{"compound": "Cs3LiTi7O16", "space_group": "P1", "system": "Al on Ti's site, site 1a at 0.2 0.1 0.62", "method": "HSE06 hybrid DFT", "remark": "further charges may be stable", "(+1/−1) CTL above the VBM [eV]": 0.92, "(+1/−1) CTL below the CBM [eV]": 3.64}
{"compound": "Rb2SnAs2", "space_group": "Ibam", "system": "(010) surface, ending in Rb over As", "method": "r2SCAN+rVV10", "vertical relaxation of surface rubidium (negative towards the centre of the slab) [Å]": 0.00}
{"compound": "beta-molybdenum digermanide", "system": "(110) facet, outermost layer MoGe₂, subsurface MoGe₂", "method": "r2SCAN meta-GGA", "mean tensile surface stress (τ_11 + τ_22)/2 [N/m]": 1.1}
{"compound": "InPdY", "space_group": "P-62m, #189", "system": "(10-10) facet, outermost layer half a layer of InPdY, subsurface In", "method": "r2SCAN meta-GGA", "vertical relaxation of surface indium (negative towards the centre of the slab) [Å]": 0.10, "vertical relaxation of surface palladium (negative towards the centre of the slab) [Å]": -0.28, "vertical relaxation of surface yttrium (negative towards the centre of the slab) [Å]": -0.33}